Calculated properties

* GaAl<sub>3</sub>P<sub>2</sub>N<sub>2</sub> (#139): r²SCAN (remark: doubtful: the cell and its end members may not have kept one structure) mixing energy relative to Ga<sub>2</sub>PN and Al<sub>2</sub>PN in the P4/mmm structure -4.969 meV atom⁻¹